Calculations on the reaction O-SiMe3* + H → O-SiMe2* + CH4 (ligand's removal by a hydrogen atom; following O-H* + SiMe3(NMe2) → O-SiMe3* + HNMe2; the grafted Si is bonded to one O of the surface) on hydroxylated (101) surface of α-cristobalite SiO2, 4.9 OH nm⁻², all single silanols (1.63 nm² cell) with transition-state theory on ωB97M-V//r2SCAN+rVV10 with a CCSD(T) cluster correction (remark: not checked against measurements; a lower path may exist) yield a log10 of the rate of crossing the barrier in s⁻¹ (from the gas at 1 Torr, per free site, 100 °C) of -13.5, a log10 of the rate of crossing the barrier in s⁻¹ (from the gas at 1 Torr, per free site, 200 °C) of -9.6, a log10 of the rate of crossing the barrier in s⁻¹ (from the gas at 1 Torr, per free site, 300 °C) of -7.2 and a log10 of the rate of crossing the barrier in s⁻¹ (from the gas at 1 Torr, per free site, 400 °C) of -5.4.
With r2SCAN-D4//ωB97X-D3(BJ), we obtain for the gas-phase EI fragmentation pathway NiHI + e⁻ → NiH + I⁺ + 2e⁻ (remark: not checked against measurements; includes a large, rough spin-orbit shift; an electronic state is unsure) a thermochemical threshold energy at 0 K of 12.97 eV.
Calculations on hydrogen ingress at the (111) face of aluminum (2.0 H atoms/nm², from its most stable site up to 2.15 Å deep to that 2.15 to 4.3 Å deep, no tunneling) with BEEF-vdW + harmonic transition-state theory on rescaled rev-vdW-DF2 geometries and vibrations yield a log10 of the rate constant in s⁻¹ (200 °C) of 10.1, a log10 of the rate constant in s⁻¹ (300 °C) of 10.6 and a log10 of the rate constant in s⁻¹ (400 °C) of 11.0.
Calculations on an O atom (bonded to 2 In and 2 Zn; 3.68 Å from the defect) at an O vacancy holding two H (charge +2; as one H on metal and a hydroxyl; the missing O was bonded to 3 In and 1 Zn; nearest metals Zn at 1.9 Å, In at 2.0 Å, In at 2.3 Å, In at 2.9 Å and Zn at 3.7 Å) in amorphous InGaZnO_x (In/Ga/Zn molar ratio 1/1/2) with LAK on r2SCAN geometries (remark: such values missed their lab check; a learned potential made the glass) yield a quadrupole coupling C_Q of ¹⁷O of -2.24 MHz.
Calculations on MeC(NMe)2 adsorbed on the Al/Sc-terminated Al3Sc(111) surface (2.03 nm² cell, Me-amd: N,N'-dimethylacetamidinate) with rev-vdW-DF2 (remark: not checked against measurements) yield a mean formation energy per adsorbate (0.5 per nm², against CH4(g), NH3(g) and H2(g)) of 2.71 eV, a mean formation energy per adsorbate (1.0 per nm², against CH4(g), NH3(g) and H2(g)) of 2.71 eV, a mean formation energy per adsorbate (1.5 per nm², against CH4(g), NH3(g) and H2(g)) of 2.69 eV, a mean formation energy per adsorbate (2.0 per nm², against CH4(g), NH3(g) and H2(g)) of 2.73 eV, a mean formation energy per adsorbate (2.5 per nm², against CH4(g), NH3(g) and H2(g)) of 2.86 eV and a mean formation energy per adsorbate (3.0 per nm², against CH4(g), NH3(g) and H2(g)) of 2.93 eV.
With ωB97X-D3(BJ), we obtain for gas-phase ligand exchange between RhCl(CO)2 and Al(N(CH3)2)3 to form Rh(N(CH3)2)(CO)2 and Al(N(CH3)2)2Cl a reaction entropy at 298 K and 1 bar of 10.9 J/(mol K) and a zero-point contribution to the reaction enthalpy of 0.3 kJ/mol.
Calculations on the O-transfer step from adsorbed CFO to the W(110) surface, CFO* → CF* + O* with rev-vdW-DF2 yield a O-C distance in the transition state (breaking bond) of 1.74 Å, a magnitude of the transition state's imaginary frequency (rigid slab) of 419 cm-1, a net Bader charge on the adsorbate in the transition state of -1.45 e and a zero-point correction to the forward barrier of -0.05 eV.
Calculations on the reaction Cl(g) + H* → HCl(g) (abstraction by a radical) at a surface Si atom on H-passivated Si(001)-(2×1) (2.36 nm² cell) with HSE06-D3(BJ)//r2SCAN+rVV10 (remark: not checked against measurements; the path is probably at a poor site) yield a reaction energy (from the separated reactants to the separated products) of -1.11 eV, a reaction energy (from the separated reactants to the adsorbed products, before desorption) of -1.38 eV and a desorption energy of the gaseous product of 0.27 eV.
With ωB97X-D3(BJ), we obtain for gaseous WF5(SH)⁻ (doublet, anion of: pentafluoro(sulfanyl)tungsten) a Hirshfeld charge on the W atom of 0.61 e, a least positive Hirshfeld charge on one F atom of -0.31 e, a most positive Hirshfeld charge on one F atom of -0.23 e, a Hirshfeld charge on the sulfanyl ligand of -0.26 e, a Hirshfeld spin population on the W atom of 0.78 and a lowest Hirshfeld spin population on one F atom of 0.00.
Calculations on a 3-layer stack of H-MoTe2 in AbA BcB AbA stacking (sites lettered from the bottom, anions in capitals, doped by two symmetric gates, carriers at 300 K, atoms held fixed, steps are vacuum above minus below, each extrapolated to the plane midway between the outermost atoms) with r2SCAN+rVV10 (remark: this method missed its lab check) yield an electrostatic potential step with 3×10¹³ holes per cm² of 0.0 mV, an electrostatic potential step with 1×10¹³ holes per cm² of 0.0 mV, an electrostatic potential step with 0.3×10¹³ holes per cm² of 0.0 mV, an electrostatic potential step with no carriers of 0.0 mV, an electrostatic potential step with 0.3×10¹³ electrons per cm² of 0.0 mV and an electrostatic potential step with 1×10¹³ electrons per cm² of 0.0 mV.
Calculations on the third intermediate in the aqueous cleavage of the Si-N bond of Si(OSiH3)(NH2)2-NHSiH3 (a cluster model of silicon oxynitride) by water (3 further explicit waters, in pure water, associative path; at this point: adduct) with B3LYP-D4/C-PCM yield a Si-N distance (bond to the leaving group) of 2.067 Å.
Calculations on a Ga atom (bonded to 5 O; 2.69 Å from the defect) at interstitial H (charge -1; as H on metal; nearest metals In at 1.9 Å, In at 1.9 Å, Ga at 2.7 Å, Ga at 2.8 Å and Ga at 3.3 Å) in amorphous In-Ga mixed oxide with a molar In-to-Ga ratio of 1:2 with r2SCAN (remark: not checked against measurements; a learned potential made the glass; usually not the lowest form at this charge; without the cell's charged background, about 0.2 eV higher per unit of positive charge; with the core hole its sign may differ) yield an initial-state Ga 1s binding-energy shift (relative to its element's mean in the defect-free film) of 0.05 eV and an initial-state Ga 1s binding-energy shift (relative to the same atom without the defect) of 0.22 eV.
Calculations on an F atom (in a molecule with no bond to the surface; bonded to S; F-S 1.55 Å; one of 2 alike) of intact adsorbed SF4 on amorphous Al2O3 with 7.2 OH groups/nm² (coverage 0.90 per nm²) with PBEsol ΔSCF on r2SCAN+rVV10 geometries (remark: its lab check passed, but had no case like this; one small patch, and a learned potential made the glass; the surface is metastable, as it has a lower form; partly dissociated, with a bond stretched by over 18%; at best metastable, as a reacted form is lower; less sure, as electrons probably drifted into a level that the hole pulls down) yield a core-level F 1s binding energy (from the vacuum level of the adsorbate-free surface, calibrated to one measured line) of 694.37 eV.
Calculations on the reaction [C6H17N2Si]* + Ru(chd)(CO)3 → [C6H17N2Si]Ru(chd)(CO)2* + CO (Ru(chd)(CO)3 = tricarbonyl(1,3-cyclohexadiene)ruthenium) at a full inhibitor layer of bis(dimethylamino)dimethylsilane (bound by SiMe2(NMe2)2 → SiC6H17N2* + ½ H2; 1.9 per nm²) on bare Ru(0001) (1.57 nm² cell, gas at 10 Pa) with transition-state theory on optB88-vdW//r2SCAN+rVV10 (remark: not checked against measurements; a spectator ligand has slipped on or left its metal; from a constrained structure, not a true saddle; the true top may be higher; with estimated vibrations) yield a log10 of the rate constant of the reaction from the adsorbed state in s⁻¹ (250 °C) of -7.2.
Calculations on the gas-phase dissociative electron attachment e⁻ + SiCl2(NMe3) → SiCl(NMe3) + Cl⁻ with ωB97M-V//ωB97X-D3(BJ) (remark: not checked against measurements) yield a thermochemical threshold energy at 0 K of 0.97 eV.
With a collision-limit estimate on r2SCAN-D4//PBE0-D3(BJ), we obtain for the gas-phase reaction Zr(NEtMe)(OMe)3 → Zr(NEtMe)(OMe)2 + OMe (remark: not checked against measurements) a log10 of an upper bound on the high-pressure rate constant in s⁻¹ (200 °C) of -29.4, a log10 of an upper bound on the high-pressure rate constant in s⁻¹ (300 °C) of -20.9 and a log10 of an upper bound on the high-pressure rate constant in s⁻¹ (400 °C) of -14.8.
Calculations on the reaction NH2(surface) + HCl(g) → Cl(surface) + NH3(g) on NH2/NH-terminated a-Si3N4 after NH2 → Cl exchange at 0.9 sites/nm² (rearranged structure) (1.16 nm² cell) with RPBE//r2SCAN+rVV10 (remark: not checked against measurements; its edge-sharing tetrahedra may be unusually reactive; one patch of a glass that a learned potential made) yield a mean reaction energy (from zero up to this coverage) of -0.60 eV.
With r2SCAN, we obtain for Al on Sn's site next to Nb on Sn's site in rutile SnO2 [P42/mnm] (charge 0) (remark: such values missed their lab check, which had only other elements) an initial-state Sn 3d binding-energy shift from the perfect crystal (one atom 4.5 Å from the defect's centre) of -0.02 eV, an initial-state Sn 3d binding-energy shift from the perfect crystal (one atom 4.6 Å from the defect's centre) of -0.09 eV and an initial-state Sn 3d binding-energy shift from the perfect crystal (one atom 4.9 Å from the defect's centre) of 0.14 eV.
Calculations on Hf0.5Zr0.5O2 (polar orthorhombic Pca2₁) doped with Al on 6.25% of the cation sublattice and charge-balanced by vacancies on 1.56% of O sites ((111) film at 0% biaxial strain, one quasi-random Hf15Zr15Al2O63 cell, uniform polarization reversal with oxygen crossing the cation planes, through Pbcm) with r2SCAN+rVV10 yield a mean travel of the anions relative to the cations of 0.759 Å and an effective charge of an anion over its travel of -2.02 e.
With r2SCAN+rVV10, we obtain for a rearranged F-bearing amorphous HfO2 surface at an adsorbed HF coverage of 6.7 nm⁻² (1.20 nm² cell) (remark: a rebuilt layer, which a real surface needn't reach; from a provisional projection; one patch of a glass that a learned potential made) a mean H-O ICOHP (added H bonded to 1 O) of -9.10 eV and a mean H-O bond order ICOBI (added H bonded to 1 O) of 0.72.
Calculations on gaseous InMe3(NMe3) (name: trimethyl(trimethylamine)indium) with B2GP-PLYP-D3(BJ)//ωB97X-D3(BJ) (remark: not checked against measurements) yield a vertical ionization energy of 8.27 eV and an adiabatic ionization energy of 7.27 eV.
Calculations on the 13 O atoms (those within 4 Å of the defect) at an O vacancy holding one H (charge +1; as H on metal; the missing O was bonded to 3 Ga; nearest metals Ga at 1.7 Å, Ga at 1.9 Å, Ga at 2.0 Å, Zn at 3.5 Å and Zn at 3.5 Å) in amorphous In-Ga-Zn oxide (In:Ga:Zn = 1:3:2) with r2SCAN (remark: not checked against measurements; a learned potential made the glass; without the cell's charged background, about 0.2 eV higher per unit of positive charge) yield a mean initial-state O 1s binding-energy shift (relative to the same atoms without the defect) of 0.13 eV.
With r2SCAN, we obtain for F on N's site next to F on N's site in wurtzite GaN [P63mc] (in its lowest form at each charge) (remark: not checked against measurements) a transition level above valence band (+2/0) of 1.98 eV, a pressure coefficient of the transition level's height above the valence band (+2/0) of -8 meV/GPa and a pressure coefficient of the transition level's depth below the conduction band (+2/0) of 43 meV/GPa.
With r2SCAN, we obtain for interstitial hydrogen in amorphous indium gallium oxide (In:Ga = 1:5) (charge -1, as a hydroxyl whose O is bonded to Ga at 1.87 Å, Ga at 2.29 Å, with the next O 2.04 Å from H) (remark: a learned potential made the glass; this method's wavenumbers just missed their lab check) a harmonic O-H stretch wavenumber of 3661 cm-1, a O-H bond length of 0.969 Å and a Bader charge of H of 0.58 e.
With HISS, we obtain for interstitial oxygen in amorphous indium zinc oxide (In:Zn = 5:1) (at a site where it rests at charge 0 as a peroxide ion, with O bonded to In at 2.13 Å, In at 2.21 Å, and O bonded to In at 2.14 Å, In at 2.33 Å, In at 2.63 Å, Fermi level at the conduction band minimum, against ½O2) (remark: a learned potential made the glass; not checked against measurements, and a related check on crystals missed; one site in one model) a formation energy (charge 0) of 1.02 eV and a formation energy (charge -2) of -0.80 eV.
Calculations on the reactant complex of the gas-phase reaction Mo(cyclo[CH2CHCHCHCHCHCH])(CO)2 + cyclo[NHSiH2NHSiH2] → MoH(cyclo[CH2CHCHCHCHCHCH])(cyclo[NSiH2NHSiH2])(CO)2 (singlet; second reactant: a molecular model of a silazane ring of two Si; surface modeled: silicon nitride) with PBE0-D3(BJ)//ωB97X-D3(BJ) (remark: not checked against measurements; a structure keeps a stray imaginary mode) yield an enthalpy at 298 K relative to the separated reactants of -124.9 kJ/mol.
With r2SCAN, we obtain for an O atom (bonded to 2 Ga and 1 Zn; 3.70 Å from the defect) at interstitial H (charge -1; as a hydroxyl; nearest metals Ga at 2.2 Å, In at 2.5 Å, Zn at 2.6 Å, Ga at 2.7 Å and Ga at 2.8 Å) in amorphous InGaZnO4 generated with a cooling rate of 3 K/ps (remark: such values missed their lab check; a learned potential made the glass; it may ionize in a larger cell; metals trap two of the electrons, and in HSE06 such forms are almost never as stable as charge +1; includes a lasting rearrangement of the glass) a quadrupole coupling C_Q of ¹⁷O of 4.67 MHz and a field-gradient asymmetry η of 0.63.
With r2SCAN+rVV10 on rescaled PBEsol geometries, we obtain for the step running along [0-11] that results from misorientation towards (100) on the (211) surface of Mo (molybdenum) [No. 229] (unreconstructed, one layer high, from the vicinal (411) surface with terraces 4.5 Å wide) (remark: this method missed its lab check; depends on the convention for the terraces' area, here their perpendicular projection) a step formation energy per period of 435 meV and a step formation energy per length of 97.6 meV/Å.
With PBE0-D3(BJ)//ωB97X-D3(BJ), we obtain for dissociative electron ionisation of an isolated MoF5(NH2) molecule into MoF5⁺, neutral NH2 and 2 outgoing electrons (remark: not checked against measurements) a thermochemical threshold energy at 0 K of 12.18 eV.
Calculations on the etch step (*Si)SiH2F + HF(g) → *SiH + SiH2F2(g) (HF breaking the last Si-Si back bond) on Si(111) with every top Si atom bearing a single H (1.15 nm² cell) with transition-state theory on ωB97M-V//r2SCAN+rVV10 (remark: r2SCAN+rVV10 missed its lab check on barriers) yield a log10 of the rate of crossing the barrier in s⁻¹ (from the gas at 1 Torr, per free site, 25 °C) of -17.9, a log10 of the rate of crossing the barrier in s⁻¹ (from the gas at 1 Torr, per free site, 250 °C) of -9.2, a log10 of the rate of crossing the barrier in s⁻¹ (from the gas at 1 Torr, per free site, 600 °C) of -4.4, a log10 of the rate constant of crossing the barrier in s⁻¹ (from the adsorbed state, 25 °C) of -13.0, a log10 of the rate constant of crossing the barrier in s⁻¹ (from the adsorbed state, 250 °C) of -2.5 and a log10 of the rate constant of crossing the barrier in s⁻¹ (from the adsorbed state, 600 °C) of 3.1.
With r2SCAN+rVV10//rev-vdW-DF2, we obtain for NH-covered Al/Ru-terminated RuAl(110) (1.01 nm² cell) (remark: not checked against measurements; the slab's lower magnetic state isn't used) a mean formation energy per adsorbate (1.0 per nm², against NH3(g) and H2(g)) of -0.63 eV, a mean formation energy per adsorbate (3.9 per nm², against NH3(g) and H2(g)) of -0.62 eV, a mean formation energy per adsorbate (5.9 per nm², against NH3(g) and H2(g)) of -0.57 eV, a mean formation energy per adsorbate (7.9 per nm², against NH3(g) and H2(g)) of -0.51 eV, a mean formation energy per adsorbate (9.9 per nm², against NH3(g) and H2(g)) of -0.45 eV and a mean formation energy per adsorbate (11.8 per nm², against NH3(g) and H2(g)) of -0.38 eV.
Calculations on N_O in amorphous In-Ga-Zn-O (In:Ga:Zn = 2:1:2) (at an O site originally bonded to Zn at 2.01 Å, In at 2.08 Å, In at 2.19 Å, In at 2.24 Å) with HISS (remark: a learned potential made the glass; not checked against measurements, and a related check on crystals missed; a single hole may be bound too weakly; one site in one model) yield an effective correlation energy U of -0.79 eV.